At the RPBE level, Zr at the Ta-terminated Cu(111)/B1-TaN(111) coincidence interface (area per solute 0.72 nm², supercell with 13:9 surface cells, rotation angle 13.9°, in-plane strains in TaN of -2.3% and -2.3%) (remark: the same calculation in r2SCAN missed its lab check; an idealized interface, with no sites tried inside the TaN; the partner has distorted; the conductor would break within itself first) shows a solute-induced change in the work of separation per solute atom in the Rice-Wang model, solute on the Cu side after fracture (negative = embrittling) of 0.47 eV.
According to rev-vdW-DF2, Sb replacing Si at the bilayer graphene/C54 TiSi<sub>2</sub>(001) coincidence interface (one solute atom every 0.59 nm², surface cells coinciding 1:4, rotation angle 0.1°, graphene strained -2.8%/-3.4%, a-shortest, c-longest axis setting) (remark: the same calculation in r2SCAN missed its lab check; an idealized interface, with no sites tried inside the graphene; the fracture surfaces are metastable) has a Rice-Wang strengthening potency per solute atom for solute remaining on graphene after fracture (negative for an embrittler) of 3.97 eV.
At the DFT-PBEsol level, Cr at the [1-100](11-22) STGB in hcp Ru (tilt axis [1-100], boundary plane (11-22)) (0.95 nm² per solute atom) (remark: only its sign in r2SCAN was checked against measurements) shows a Rice-Wang strengthening energy per solute atom (positive = strengthening, negative = embrittling), solute in its most stable site on either fracture surface of 0.08 eV.
According to DFT (r2SCAN), Mn substituting for Co at the coincidence interface of Si-terminated CoSi2(111) with Ta-terminated WC-type TaN(0001) (one solute atom per 0.86 nm², matched at 7:12 surface cells, rotated by 10.9°, TaN strained by -2.2% and -2.2%) (remark: this method missed its lab check; an idealized interface, with no sites tried inside the TaN; the conductor would break within itself first) has a Rice-Wang strengthening energy per solute atom (positive = strengthening, negative = embrittling), solute remaining on the TaN surface of 0.89 eV and a segregation-induced change in W<sub>sep</sub> per unit area (solute staying on the TaN fracture surface) of 0.17 J m⁻².
At the DFT-PBEsol level, interfacial Mn at coincident Ir(111)/w-AlN(000-1) (N-terminated) (area per solute 0.77 nm², supercell with 4:3 surface cells, rotation angle 30°, in-plane strains in AlN of 1% and 1%) (remark: the same calculation in r2SCAN missed its lab check; an idealized interface, with no sites tried inside the AlN; the fracture surfaces are metastable) shows a solute-induced change in the work of separation per solute atom in the Rice-Wang model, solute on the Ir side after fracture (negative = embrittling) of -0.05 eV.
According to DFT-PBEsol, Ru at a Ni site of the [001] Σ5 (210) symmetric tilt grain boundary in C1 (CaF2-type) NiSi<sub>2</sub> (1.30 nm² per solute atom) (remark: not checked against measurements; the cut leaves faces that lie above the crystal's plain ones) has a change in ideal work of separation per segregant atom, Rice-Wang thermodynamic model, segregant remaining at its as-fractured site (negative if embrittling) of 0.84 eV.
At the DFT (r2SCAN) level, the Σ3 (111)[1-10] symmetric tilt grain boundary in CsCl-type RuAl with interstitial N (0.62 nm² per solute atom) (remark: not checked against measurements; the fracture surfaces are metastable) shows a Rice-Wang strengthening energy per solute atom (positive = strengthening, negative = embrittling), solute in its most stable site on either fracture surface of -1.87 eV, a change in work of separation per area, solute in the most favourable surface site on either side of the fracture of -0.49 J m⁻² and a surface segregation energy from an interstitial site in bulk RuAl, solute at its most stable site on either fracture surface (negative if bound) of -1.63 eV.
According to DFT (r2SCAN), Fe at the bcc Mo Σ19 (116)[1-10] symmetric tilt boundary (0.61 nm² per solute atom) (remark: only its sign was checked against measurements) has a change in ideal work of separation per segregant atom, Rice-Wang thermodynamic model, segregant remaining at its as-fractured site (negative if embrittling) of 0.09 eV and a work of separation with solute minus that without, per area (solute not moved to another surface site after cleavage) of 0.02 J m⁻².
At the DFT (r2SCAN) level, nitrogen at the Σ3 (110) twist boundary in body-centered cubic tungsten (0.85 nm² per solute atom) (remark: only its sign was checked against measurements) shows a change in ideal work of separation per segregant atom, Rice-Wang thermodynamic model, segregant remaining at its as-fractured site (negative if embrittling) of -1.77 eV and a work of separation with solute minus that without, per area (solute not moved to another surface site after cleavage) of -0.33 J m⁻².
According to DFT-PBEsol, substitutional Mo on the Al site at the Σ3 (111)[1-10] symmetric tilt grain boundary of CsCl-type IrAl (0.62 nm² per solute atom) (remark: not checked against measurements; the fracture surfaces are metastable) has a change in ideal work of separation per segregant atom, Rice-Wang thermodynamic model, segregant remaining at its as-fractured site (negative if embrittling) of 1.60 eV.
At the DFT (r2SCAN) level, Ni occupying a Sc site at the coincidence-site-lattice Σ3 (112)[1-10] symmetric tilt boundary in L1_2 Al<sub>3</sub>Sc (1.64 nm² per solute atom) (remark: not checked against measurements; the host has moments that may be an artifact; the cut leaves faces that lie above the crystal's plain ones) shows a Rice-Wang strengthening energy per solute atom (positive = strengthening, negative = embrittling), solute in its most stable site on either fracture surface of -1.00 eV, a change in work of separation per area, solute in the most favourable surface site on either side of the fracture of -0.10 J m⁻² and a fracture-surface segregation energy, lowest over the sites of both surfaces, relative to substitutional solute in bulk Al<sub>3</sub>Sc (negative = attractive) of -2.12 eV.
At the DFT (r2SCAN) level, Zr at the Cu(001)/TiN(001) coincidence interface (area per solute 0.83 nm², supercell with 13:9 surface cells, rotation angle 33.7°, in-plane strains in TiN of 1.5% and 1.5%) (remark: this method missed its lab check; an idealized interface, with no sites tried inside the TiN) shows a solute-induced change in the work of separation per solute atom in the Rice-Wang model, solute on the Cu side after fracture (negative = embrittling) of 0.96 eV and a segregation-induced change in ideal work of fracture per unit area, solute ending up on the Cu fracture surface of 0.19 J m⁻².
According to RPBE, O solute at the fcc Al Σ5 (001) twist grain boundary (0.80 nm² per solute atom) (remark: only its sign in r2SCAN was checked against measurements) has a Rice-Wang strengthening energy per solute atom (positive = strengthening, negative = embrittling), solute in its most stable site on either fracture surface of -0.14 eV.
According to DFT-PBEsol, tin at the coherent Ir(111)//Ru(0001) interphase boundary (0.77 nm² of interface per solute atom, supercell with 1:1 surface cells, rotation angle 0°, in-plane strains in Ru of 0.5% and 0.5%) (remark: the same calculation in r2SCAN missed its lab check; an idealized interface, with no sites tried inside the Ru; the conductor would break within itself first) has a solute-induced change in the work of separation per solute atom in the Rice-Wang model, solute on the Ir side after fracture (negative = embrittling) of -2.10 eV.
At the DFT-PBEsol level, C at the coincidence interface of Ru(0001) with TiN(001) (one solute atom per 1.01 nm², matched at 16:11 surface cells, rotated by 4.3°, TiN strained by 3.1% and -0.2%) (remark: the same calculation in r2SCAN missed its lab check; an idealized interface, with no sites tried inside the TiN) shows a solute-induced change in the work of separation per solute atom in the Rice-Wang model, solute on the Ru side after fracture (negative = embrittling) of -0.53 eV.
According to RPBE, Ag segregated to the coincidence interface between Cu(111) and Mo(110) (1.11 nm² of interface per solute atom, supercell with 10:8 surface cells, rotation angle 5.3°, in-plane strains in Mo of 0.3% and -1.7%) (remark: the same calculation in r2SCAN missed its lab check; an idealized interface, with no sites tried inside the Mo; the conductor would break within itself first) has a solute-induced change in the work of separation per solute atom in the Rice-Wang model, solute on the Mo side after fracture (negative = embrittling) of -0.54 eV.
At the RPBE level, interfacial Pt in the Mo(110)/Ti-TiN(111) coincidence interface (Ti-terminated TiN) (area per solute 0.98 nm², supercell with 14:13 surface cells, rotation angle 0.8°, in-plane strains in TiN of 0.2% and -2.7%) (remark: the same calculation in r2SCAN missed its lab check; an idealized interface, with no sites tried inside the TiN) shows a Rice-Wang strengthening energy per solute atom (positive = strengthening, negative = embrittling), solute remaining on the TiN surface of -0.66 eV.
At the DFT-PBEsol level, Ti at the fcc Ir Σ9 (114)[1-10] symmetric tilt GB (1.25 nm² per solute atom) (remark: only its sign in r2SCAN was checked against measurements; the parted cell's thin grains changed as it relaxed) shows a change in ideal work of separation per segregant atom, Rice-Wang thermodynamic model, segregant remaining at its as-fractured site (negative if embrittling) of 0.52 eV.
According to DFT (r2SCAN), Cl substituting for Sc at the coincidence interface of Al3Sc(111) with Si-terminated 3C-SiC(111) (one solute atom per 1.16 nm², matched at 4:13 surface cells, rotated by 13.9°, SiC strained by 4.1% and 4.1%) (remark: this method missed its lab check; an idealized interface, with no sites tried inside the SiC; the conductor would break within itself first; includes a transfer of charge that parted faces wouldn't have) has a Rice-Wang strengthening energy per solute atom (positive = strengthening, negative = embrittling), solute remaining on the SiC surface of -1.53 eV and a segregation-induced change in W<sub>sep</sub> per unit area (solute staying on the SiC fracture surface) of -0.21 J m⁻².
According to RPBE+D4, In at the coincidence interface between Cu(111) and bilayer graphene (interfacial area of 0.66 nm² per solute, 12:13 surface-cell matching, rotated 16.1°, strains of -1.5% and -1.5% applied to the graphene) (remark: the same calculation in r2SCAN missed its lab check; an idealized interface, with no sites tried inside the graphene; its dispersion energy is unsure; its electronic state is unsure) has a Rice-Wang strengthening potency per solute atom for solute remaining on graphene after fracture (negative for an embrittler) of 2.27 eV.
At the RPBE level, substitutional Mo on the Ni sublattice at the Σ9 (221)/[1-10] STGB in CsCl-type NiAl (0.74 nm² per solute atom) (remark: not checked against measurements; the cut leaves faces that lie above the crystal's plain ones) shows a Rice-Wang strengthening energy per solute atom (positive = strengthening, negative = embrittling), solute in its most stable site on either fracture surface of 0.60 eV.
At the DFT-PBEsol level, phosphorus on W sites in the tetragonal WSi<sub>2</sub>(110) / N-terminated TiN(111) coincidence interface (area per solute 0.71 nm², supercell with 4:9 surface cells, rotation angle 0.2°, in-plane strains in TiN of 1.2% and 0.4%) (remark: the same calculation in r2SCAN missed its lab check; an idealized interface, with no sites tried inside the TiN; may depend strongly on the coverage; the fracture surfaces are metastable) shows a Rice-Wang strengthening energy per solute atom (positive = strengthening, negative = embrittling), solute remaining on the WSi<sub>2</sub> surface of -3.83 eV.
At the RPBE level, Ni at the coincidence interface of Ir(111) with β-Si3N4(0001) (one solute atom per 1.60 nm², matched at 25:3 surface cells, rotated by 30°, Si3N4 strained by 3.2% and 3.2%) (remark: the same calculation in r2SCAN missed its lab check; an idealized interface, with no sites tried inside the Si3N4; the fracture surfaces are metastable; includes a transfer of charge that parted faces wouldn't have) shows a Rice-Wang strengthening energy per solute atom (positive = strengthening, negative = embrittling), solute remaining on the Si<sub>3</sub>N<sub>4</sub> surface of 1.09 eV.
At the DFT (r2SCAN) level, interstitial O at the coincidence interface of Al3Sc(111) with O-terminated α-quartz SiO2(0001) (area per solute 0.87 nm², supercell with 3:4 surface cells, rotation angle 30°, in-plane strains in SiO<sub>2</sub> of 1.7% and 1.7%) (remark: this method missed its lab check; an idealized interface, with no sites tried inside the SiO2; the partner has distorted; the fracture surfaces are metastable; may depend strongly on the coverage; a lower structure may exist; the conductor would break within itself first; the bare oxygen-rich face may have a lower form) shows a Rice-Wang strengthening energy per solute atom (positive = strengthening, negative = embrittling), solute remaining on the Al<sub>3</sub>Sc surface of 0.37 eV and a segregation-induced change in W<sub>sep</sub> per unit area (solute staying on the Al<sub>3</sub>Sc fracture surface) of 0.07 J m⁻².
According to DFT (r2SCAN), molybdenum substituted for copper at the (112)[1-10] symmetrical tilt grain boundary in theta-CuAl<sub>2</sub> (0.83 nm² per solute atom) (remark: not checked against measurements; the fracture surfaces are metastable) has a Rice-Wang strengthening energy per solute atom (positive = strengthening, negative = embrittling), solute in its most stable site on either fracture surface of 0.15 eV, a change in work of separation per area, solute in the most favourable surface site on either side of the fracture of 0.03 J m⁻² and a fracture-surface segregation energy, lowest over the sites of both surfaces, relative to substitutional solute in bulk CuAl<sub>2</sub> (negative = attractive) of -1.02 eV.
At the DFT (r2SCAN) level, Ni segregated to the coincidence interface between Cu(111) and C-terminated 3C-SiC(-1-1-1) (area per solute 0.72 nm², supercell with 13:9 surface cells, rotation angle 13.9°, in-plane strains in SiC of -1.4% and -1.4%) (remark: this method missed its lab check; an idealized interface, with no sites tried inside the SiC; includes a transfer of charge that parted faces wouldn't have) shows a Rice-Wang strengthening energy per solute atom (positive = strengthening, negative = embrittling), solute remaining on the SiC surface of 0.09 eV and a segregation-induced change in W<sub>sep</sub> per unit area (solute staying on the SiC fracture surface) of 0.02 J m⁻².
According to RPBE, B substituting for Si at the metastable form of the coincidence interface of Si-terminated NiSi2(111) with N-terminated TiN(111) (one solute atom per 0.88 nm², matched at 7:12 surface cells, rotated by 10.9°, TiN strained by -2.8% and -2.8%) (remark: the same calculation in r2SCAN missed its lab check; an idealized interface, with no sites tried inside the TiN; the clean interface may be only metastable; the fracture surfaces are metastable; the conductor would break within itself first) has a Rice-Wang strengthening energy per solute atom (positive = strengthening, negative = embrittling), solute remaining on the NiSi<sub>2</sub> surface of 0.89 eV.
According to DFT-PBEsol, interfacial S at coincident Ru(0001)/w-AlN(000-1) (N-terminated) (area per solute 0.76 nm², supercell with 4:3 surface cells, rotation angle 30°, in-plane strains in AlN of 0.5% and 0.5%) (remark: the same calculation in r2SCAN missed its lab check; an idealized interface, with no sites tried inside the AlN; includes a transfer of charge that parted faces wouldn't have) has a Rice-Wang strengthening energy per solute atom (positive = strengthening, negative = embrittling), solute remaining on the AlN surface of -2.03 eV.
At the DFT-PBEsol level, Al replacing Si at the CoSi<sub>2</sub>(111)/Ta(110) coincidence interface (Si-terminated CoSi<sub>2</sub>, bcc Ta) (1.22 nm² of interface per solute atom, supercell with 5:8 surface cells, rotation angle 24.7°, in-plane strains in Ta of 0.5% and -1.5%) (remark: the same calculation in r2SCAN missed its lab check; an idealized interface, with no sites tried inside the Ta; the conductor would break within itself first) shows a Rice-Wang strengthening energy per solute atom (positive = strengthening, negative = embrittling), solute remaining on the CoSi<sub>2</sub> surface of 0.29 eV.
At the DFT (r2SCAN) level, interfacial Zr in the Ir(111)/Ti-TiN(111) coincidence interface (Ti-terminated TiN) (area per solute 1.02 nm², supercell with 16:13 surface cells, rotation angle 13.9°, in-plane strains in TiN of 0.8% and 0.8%) (remark: this method missed its lab check; an idealized interface, with no sites tried inside the TiN; the conductor would break within itself first) shows a solute-induced change in the work of separation per solute atom in the Rice-Wang model, solute on the Ir side after fracture (negative = embrittling) of -0.70 eV and a segregation-induced change in ideal work of fracture per unit area, solute ending up on the Ir fracture surface of -0.11 J m⁻².
According to RPBE, copper on Si sites in the tetragonal MoSi<sub>2</sub>(110) / N-terminated TiN(111) coincidence interface (area per solute 0.71 nm², supercell with 4:9 surface cells, rotation angle 0.1°, in-plane strains in TiN of 0.9% and 0.6%) (remark: the same calculation in r2SCAN missed its lab check; an idealized interface, with no sites tried inside the TiN; the fracture surfaces are metastable) has a Rice-Wang strengthening energy per solute atom (positive = strengthening, negative = embrittling), solute remaining on the TiN surface of -0.31 eV.
According to DFT (r2SCAN), Pd-doped Σ3 (112)[1-10] symmetric tilt grain boundary of fcc Rh (0.71 nm² per solute atom) (remark: only its sign was checked against measurements) has a Rice-Wang strengthening energy per solute atom (positive = strengthening, negative = embrittling), solute in its most stable site on either fracture surface of -0.50 eV and a change in work of separation per area, solute in the most favourable surface site on either side of the fracture of -0.11 J m⁻².